Calculations on an N atom (bonded to 3 H, and to W of the surface) of intact adsorbed NH3 on uncovered (110) face of tungsten (coverage 0.88 per nm²) with r²SCAN on r²SCAN+rVV10 geometries yield a Bader charge of N (ground state) of -1.28 e, a Bader charge of N (with the core hole, counting its charge) of -1.42 e and an adsorbate's gain of Bader electrons with the core hole (which overstates the charge transfer) of 0.47. With RPBE//rev-vdW-DF2, we obtain for splitting of chemisorbed AlH(CH3)2Cl into adsorbed AlH(CH3)2 and a chlorine adatom on Al-terminated NiAl(100) (remark: a bond is so stretched that an adsorbate may be little more than its pieces) an activation barrier from the adsorbed reactant of 0.24 eV. With r²SCAN+rVV10 on rescaled rev-vdW-DF2 geometries, we obtain for outward S diffusion at Ru(10-11) (1.5 S atoms/nm², from its most stable site 2.15 to 4.3 Å deep to that on the surface) (remark: not checked against measurements; a host atom moved far off its site; the saddle leads to a state with a displaced host atom) an overall barrier (without zero-point energy) of 0.45 eV. With ωB97M-V//ωB97X-D3(BJ), we obtain for the gas-phase dissociation MnCp(CO)2(PF3)⁺ → Mn(CO)2(PF3)⁺ + Cp (remark: not checked against measurements; the double hybrid and the other functionals disagree) a dissociation energy at 0 K of 3.67 eV. Calculations on the Hf_Al–Hf_Al center in 2H-aluminum nitride (charge -1, spin 1/2, about Cs symmetry, nucleus: Al with 4 N at 1.83 to 1.91 Å, 3.01 Å from the atom with the most spin) with DD-PBE0 on HSE06 geometries yield a quadrupole coupling eQVzz/h of ²⁷Al of -2.76 MHz and a net spin on the atom (in its Voronoi cell) of 0.044 electrons. With DFT-HSE06, we obtain for N on O's site next to Sn on Hf's site in monoclinic HfO2 (P21/c) (charge +2, spin 1/2, on the O site with 3 Hf at a mean 2.08 Å, about C1 symmetry, nucleus: N with 1 O at 1.39 Å and 2 Hf at 2.14 to 2.24 Å, part of the defect and with the most spin) a principal ¹⁴N hyperfine value (smallest in size) of -5.85 MHz, a principal ¹⁴N hyperfine value (middle in size) of -8.20 MHz, a principal ¹⁴N hyperfine value (largest in size) of 114 MHz and a core-polarization part of the isotropic ¹⁴N hyperfine coupling of -40.3 MHz. With DFT-r2SCAN, we obtain for an O atom (bonded to 3 In; to 4 In without the defect; 2.51 Å from the defect) at an O vacancy holding one H (charge -1; as H on metal; the missing O was bonded to 2 In and 1 Ga; nearest metals Ga at 1.8 Å, In at 2.0 Å, In at 2.4 Å, In at 3.4 Å and In at 3.5 Å) in amorphous indium-gallium oxide (2:1 In:Ga) (remark: such values missed their lab check; a learned potential made the glass; it may ionize in a larger cell; metals trap two of the electrons, and in HSE06 such forms are almost never as stable as charge +1; includes a lasting rearrangement of the glass) a quadrupole coupling C_Q of ¹⁷O of 5.15 MHz and a field-gradient asymmetry η of 0.54. With r²SCAN+rVV10, we obtain for an isolated Ag atom adsorbed on 1L-WS2 at +3% biaxial strain (remark: this method missed its lab check on barriers) a hopping diffusion barrier in the easiest direction of 0.064 eV. Calculations on the point defect Cr_La in hexagonal lanthanum oxide (charge -1, spin 2, about C1 symmetry, nucleus: La with 7 O at 2.34 to 2.96 Å, 3.98 Å from the atom with the most spin) with DFT-HSE06 (remark: hardly checked against measurements for such a metal; the isotropic part lacks core polarization) yield a principal ¹³⁹La hyperfine value (smallest in size) of 2.14 MHz, a principal ¹³⁹La hyperfine value (middle in size) of 2.35 MHz and a principal ¹³⁹La hyperfine value (largest in size) of 2.86 MHz. Calculations on the product complex of the gas-phase silylation Ir(EtCp)(CO)2 + SiH4 → Ir(SiH3)(CO)2 + EtCpH (singlet; EtCpH: 1-ethylcyclopentadiene) with r²SCAN-D4//ωB97X-D3(BJ) (remark: not checked against measurements) yield an enthalpy at 298 K relative to the separated reactants of -25.8 kJ/mol. Calculations on the reaction O-AlMeCl* + H2 → O-AlHCl* + CH4 (co-reactant's ligand exchange; following O-H* + AlMe2Cl → O-AlMeCl* + CH4; the grafted Al is bonded to one O and one OH of the surface) on α-cristobalite SiO2(101) with 4.9 single silanols per nm² (1.63 nm² cell) with HSE06-D3(BJ)//r²SCAN+rVV10 (remark: not checked against measurements) yield an adsorption energy before reaction (negative if bound) of -0.09 eV, a reaction energy (from the separated reactants to the separated products) of -0.18 eV, a reaction energy (from the separated reactants to the adsorbed products, before desorption) of -0.37 eV and a desorption energy of the gaseous product of 0.19 eV. With r²SCAN+rVV10, we obtain for the reaction Si-N + HBr → Si-Br + H-N of one molecule with one Si-N bond in glassy Si4O5N2 (at one 1.75 Å bond picked for a low transition state, with the attacked Si bonded to 2 O and 2 N, and the leaving N to 3 Si at angles of 115° and 129° to the bond) (remark: not checked against measurements; a learned potential made the glass) an energy of the molecule beside the bond before it reacts (relative to the free gas and the empty glass) of -0.43 eV. Calculations on an O atom (bonded to 2 Ga and 2 Zn; to 2 Ga and 1 Zn without the defect; 2.74 Å from the defect) at interstitial H (charge -1; as a hydroxyl; nearest metals Ga at 2.3 Å, Zn at 2.4 Å, Ga at 2.6 Å, Ga at 3.1 Å and Zn at 3.2 Å) in amorphous Ga-Zn oxide (Ga:Zn = 5:1) with HSE06 on r²SCAN geometries (remark: such values missed their lab check; a learned potential made the glass; metals trap two of the electrons) yield a quadrupole coupling C_Q of ¹⁷O of 5.16 MHz. Calculations on Co at the Σ5 (001) twist grain boundary in fcc Ir (one solute atom per 0.74 nm²) with RPBE (remark: the same calculation in r2SCAN missed its lab check) yield a segregation energy from a substitutional site in bulk Ir (negative if bound) (most stable site) of -0.18 eV. Calculations on the Sb primary knock-on atom (PKA) in Sb2Te3 (antimony telluride) (tetradymite structure, bonded to 6 Te, 140-atom cell at 0 K, at r2SCAN+rVV10's lattice, kicked along [-0.38 -0.62 1 0.15], 31° from pointing at a bonded neighbour, on a line that passes 1.5 Å from the Te atom 2.6 Å ahead, one trajectory after a recoil of 7.57 eV) with DFT-r2SCAN (remark: not checked against measurements) yield a potential energy over the perfect crystal's (at the trajectory's highest frame) of 5.70 eV. With r²SCAN molecular dynamics, we obtain for the recoil ejection of MoF from the surface of (110)-oriented molybdenum with 3.6 × 10¹⁴ fluorine atoms/cm² added to its bare surface (kick along the outward normal to the group MoF as a whole with ligands that it shared with its neighbours, which has 10 Mo-Mo and 2 F-Mo bonds to the surface and whose Mo lies 1.43 Å below the highest atom, 0.84 nm² cell at 0 K) (remark: not checked against measurements) an outward kinetic energy left to the MoF once it has escaped (estimated after a recoil of 9.093 eV) of 0.08 eV and an outward kinetic energy left to the MoF once it has escaped (estimated after a recoil of 12.73 eV) of 3.86 eV. Calculations on adsorbed AlH(CH3)2 on Al3Sc(111) (mixed Al/Sc termination, Cl precoverage 8.6 nm⁻²) (1.16 nm² cell) with rev-vdW-DF2 (remark: this method missed its lab check on clean surfaces; an adsorbed state may be short-lived; it binds differently on the clean surface) yield a change in adsorption energy from the clean surface (positive if weaker) of 0.34 eV. With DFT-HSE06, we obtain for an N vacancy with added H near the interface of SiO2 on the polar faces of GaN (3.9 Å into the GaN from interface 1, the Ga face, (0001), of GaN against SiO2) (remark: one site in one model; the passivant doesn't stay bonded at the defect; not checked against measurements) a binding energy (positive if bound) relative to a free H atom (charge +2 before and after) of 3.31 eV, a binding energy (positive if bound) relative to a free H atom (Fermi level at the VBM of GaN) of 2.75 eV and a binding energy (positive if bound) relative to a free H atom (Fermi level at mid-gap of GaN) of 2.18 eV. With LAK on r²SCAN geometries, we obtain for an O atom (bonded to 3 Ga at 1.86 to 1.94 Å) in non-crystalline In–Ga–Zn oxide with [In]:[Ga]:[Zn] = 1:2:1 (defect-free, quenched sample 8) (remark: such values missed their lab check; a learned potential made the glass) a quadrupole coupling C_Q of ¹⁷O of 4.20 MHz. With LAK on r²SCAN geometries, we obtain for an In atom (bonded to 6 O; 3.95 Å from the defect) at an O vacancy with one H 2.1 Å away (charge -1; as H on metal; the missing O was bonded to 2 In and 1 Ga; the metals nearest to the vacant site are Ga at 1.5 Å, In at 1.7 Å, In at 2.3 Å, Ga at 3.8 Å and In at 3.9 Å) in non-crystalline In–Ga–Zn oxide with [In]:[Ga]:[Zn] = 2:1:1 (remark: such values missed their lab check, which had only other elements; a learned potential made the glass; metals trap two of the electrons, and in HSE06 such forms are almost never as stable as charge +1) a quadrupole coupling C_Q of ¹¹⁵In of 107 MHz. Calculations on a hydroxyl's H at interstitial H (charge -1; with two electrons trapped on metals) in a-InGaZnO4 at a low density of 4.75 g/cm³ with HSE06 on r²SCAN geometries (remark: such values missed their lab check, which had only other elements; a learned potential made the glass; some sites may ionize in a larger cell; some sites aren't minima in HSE06; some sites include a lasting rearrangement of the glass; most sites are probably less stable than at charge +1) yield a size of the quadrupole coupling C_Q of ²H (mean over 34 sites) of 0.258 MHz, a size of the quadrupole coupling C_Q of ²H (lowest of 34 sites) of 0.161 MHz, a size of the quadrupole coupling C_Q of ²H (highest of 34 sites) of 0.321 MHz and a scatter (1σ) of the size of the quadrupole coupling C_Q of ²H (over 34 sites) of 0.048 MHz. Calculations on the aqueous conversion of [Cd(C4H5O6)(H2O)6]⁺ (capped trigonal prismatic, singlet, ligand bound by 1 carboxyl O, protonated at alcohol O ×2 and carboxyl O) to [Cd(C4H5O6)(H2O)4]⁺ (octahedral, singlet, ligand bound by 2 carboxyl O, protonated at alcohol O ×2 and carboxyl O) (balanced by liquid water; ligand, in any protonation state: L-tartrate) with r²SCAN-D4/SMD//B3LYP-D4 with no outer waters (remark: not checked against measurements) yield a standard Gibbs energy change at 25 °C of -9.1 kJ/mol. Calculations on the point defect Au_Si in diamond cubic silicon (Fd-3m, cubic) with DD-RSH-CAM (remark: unreliable, as a larger cell changes the relaxation energy greatly) yield a relaxation energy (electron capture at charge +1) of 0.17 eV. Calculations on the point defect In_Ti in anatase titanium dioxide with G0W0 from r²SCAN + r²SCAN relaxation energies (remark: a charge may not be stable; the host's gap is unsure; the carriers probably lie mostly on the host's atoms; not converged with the cell's size; not checked against measurements) yield a transition level above valence band (+3/+2) of 0.85 eV.